First-principles data

Crystal  Space group  Functional  Result
Zr3Pd4Bi2Sb2  I-42m  DFT-r2SCAN  u$_{rms}$ of Zr along c at 298 K 0.073 angstrom; u$_{rms}$,⊥c(Zr, 298 K) 0.074 angstrom; u$_{rms}$ of Pd along c at 298 K 0.082 angstrom; u$_{rms}$,⊥c(Pd, 298 K) 0.081 angstrom; u$_{rms}$ of Bi along c at 298 K 0.086 angstrom; u$_{rms}$,⊥c(Bi, 298 K) 0.074 angstrom
Zn$_{3}$Pt  I4/mmm, no. 139  DFT-r2SCAN  ω$_{p}$ (E ∥ a) 7.5 eV; c-axis plasma frequency 5.2 eV